Computed values

Calculations on V₂TaTiO₈ (space group P2/m, no. 10) with PET-OMat-S (machine-learned potential) yield a highest zone-centre vibration of the computed cell of 767.5 cm⁻¹.
Calculations on Zr₂As₃PS₁₂ (space group Pm, no. 6) with r²SCAN yield a highest zone-centre vibration of the computed cell of 627.1 cm⁻¹ and an energy of mixing from ZrP2S6 and ZrAs2S6 in the P42/m structure of 0.719 meV/atom.
With PBEsol, we obtain for SnPb3Se4 (space group Pm-3m) a highest zone-centre vibration of the computed cell of 97.48 cm⁻¹.
Calculations on ordered In₀.₅Ga₀.₅P₀.₅Sb₀.₂₅As₀.₂₅ (space group Cm, no. 8) with PBEsol yield a highest zone-centre vibration of the computed cell of 337.5 cm⁻¹ and an energy of mixing from InGaPSb and InGaPAs in the Cm structure of 32.87 meV/atom.
With PBE, we obtain for HfZr2TiO8 (space group P-42m) a highest zone-centre vibration of the computed cell of 714.5 cm⁻¹ and an energy of mixing from Zr3TiO8 and Hf3TiO8 in the P-43m structure of 0.454 meV/atom.
With PBE, we obtain for ordered Al₀.₇₅Ga₀.₂₅P₀.₅As₀.₅ (space group R3m, no. 160) a highest zone-centre vibration of the computed cell of 437.8 cm⁻¹.
Calculations on TeSeO₆ (space group C2, no. 5) with PBE+D3(BJ) yield a highest zone-centre vibration of the computed cell of 675.8 cm⁻¹ and an energy of mixing from TeO3 and SeO3 in the C2/m structure of 13.53 meV/atom.
Calculations on Si₄GeC₃ (space group P-43m, no. 215) with PBEsol yield a highest zone-centre vibration of the computed cell of 649.0 cm⁻¹ and an energy of mixing from SiC and SiGe in the F-43m structure of 396.9 meV/atom.
With PBEsol+D3(BJ), we obtain for Cd4SeS3 (space group P-43m) a highest zone-centre vibration of the computed cell of 291.8 cm⁻¹ and an energy of mixing from CdSe and CdS in the F-43m structure of 4.088 meV/atom.
With PBE, we obtain for cubic TiBaO₃ (space group Pm-3m, no. 221) a highest zone-centre vibration of the computed cell of 706.4 cm⁻¹.
Calculations on ordered CdSe₀.₅S₀.₅ (space group P-4m2, no. 115) with PBEsol+D3(BJ) yield a highest zone-centre vibration of the computed cell of 286.2 cm⁻¹ and an energy of mixing from CdSe and CdS in the F-43m structure of 5.167 meV/atom.
Calculations on a 2D slab of ordered Sb₂Se₀.₅S₀.₅Te₂ with PBEsol yield a highest zone-centre vibration of the computed cell of 222.0 cm⁻¹ and an energy of mixing from Sb2SeTe2 and Sb2STe2 as such sheets of -0.383 meV/atom.
With MACE-MPA-0 (machine-learned potential), we obtain for TiZrPbSrO₆ (space group I-4, no. 82) a highest zone-centre vibration of the computed cell of 766.4 cm⁻¹.
With PBEsol, we obtain for InYN₂ (space group P4/mmm, no. 123) a highest zone-centre vibration of the computed cell of 463.9 cm⁻¹ and an energy of mixing from YN and InN in the Fm-3m structure of 41.53 meV/atom.
With PBEsol, we obtain for Y₄Sb₂S₃ (space group P-6m2, no. 187) a highest zone-centre vibration of the computed cell of 340.5 cm⁻¹.
With PET-MAD-S 1.6 (machine-learned potential), we obtain for VMgPO₆ (space group Cm, no. 8) a highest zone-centre vibration of the computed cell of 1212 cm⁻¹.
With MACE-MPA-0 (machine-learned potential), we obtain for ordered Hf₀.₅Zr₀.₅Nb₂CN₂ (space group C2/m, no. 12) a highest zone-centre vibration of the computed cell of 607.5 cm⁻¹ and an energy of mixing from ZrNb2CN2 and HfNb2CN2 in the Immm structure of -2.489 meV/atom.
With PBE, we obtain for SnRb₂Br₅Cl (space group I4mm, no. 107) a highest zone-centre vibration of the computed cell of 261.7 cm⁻¹ and an energy of mixing from Rb2SnCl6 and Rb2SnBr6 in the Fm-3m structure of 1.974 meV/atom.
Calculations on Ti₂PbSrO₆ (space group I-42m, no. 121) with PBEsol yield a highest zone-centre vibration of the computed cell of 803.5 cm⁻¹.
Calculations on ordered AgBr₀.₂₅Cl₀.₇₅ (space group P-43m, no. 215) with r2SCAN+D3(BJ) yield a highest zone-centre vibration of the computed cell of 202.2 cm⁻¹ and an energy of mixing from AgBr and AgCl in the F-43m structure of 0.544 meV/atom.
Calculations on rhombohedral perovskite AlLaO₃ with SevenNet-l3i5 (machine-learned potential) yield a highest zone-centre vibration of the computed cell of 717.7 cm⁻¹.
Calculations on Pb₃BaS₂O₁₀ (space group Cm, no. 8) with SevenNet-l3i5 (machine-learned potential) yield a highest zone-centre vibration of the computed cell of 1036 cm⁻¹ and an energy of mixing from Pb2SO5 and Ba2SO5 in the C2/m structure of -32.67 meV/atom.
Calculations on cubic BiAgCs₂I₆ with PBEsol yield a highest zone-centre vibration of the computed cell of 132.0 cm⁻¹.
Calculations on BiNbAg₄Na₂Te₈ (space group Amm2, no. 38) with PET-OMAD-S (machine-learned potential) yield a highest zone-centre vibration of the computed cell of 252.7 cm⁻¹ and an energy of mixing from NaAg2NbTe4 and NaAg2BiTe4 in the I-42m structure of 5.468 meV/atom.
With r²SCAN, we obtain for ordered ZnTe₀.₅Se₀.₅ (space group P-4m2, no. 115) a highest zone-centre vibration of the computed cell of 198.2 cm⁻¹.
Calculations on ordered GaSb₀.₇₅P₀.₂₅ (space group P-43m, no. 215) with PET-OMat-S (machine-learned potential) yield a highest zone-centre vibration of the computed cell of 289.0 cm⁻¹.
With r²SCAN, we obtain for TeMoO6 (space group P4cc) a highest zone-centre vibration of the computed cell of 1071 cm⁻¹.
With SevenNet-0 (machine-learned potential), we obtain for Cd₃Sb₂P₄ (space group P-43m, no. 215) a highest zone-centre vibration of the computed cell of 208.1 cm⁻¹.
With GFN1-xTB (tight binding), we obtain for zinc-blende Si₀.₅Ge₀.₅ a highest zone-centre vibration of the computed cell of 331.8 cm⁻¹ and an energy of mixing from Ge and Si in the Fd-3m structure of -50.40 meV/atom.
Calculations on ordered Al₀.₅Ga₁.₅O₃ (space group Cm, no. 8) with PBEsol yield a highest zone-centre vibration of the computed cell of 753.5 cm⁻¹ and an energy of mixing from Ga2O3 and Al2O3 in the C2/m structure of -3.468 meV/atom.
With PET-MAD-S 1.6+D3(BJ) (machine-learned potential), we obtain for AlAs a highest zone-centre vibration of the computed cell of 390.7 cm⁻¹.
Calculations on Al₆P₃SbAs₂ (space group Pm, no. 6) with GFN1-xTB (tight binding) yield a highest zone-centre vibration of the computed cell of 418.3 cm⁻¹.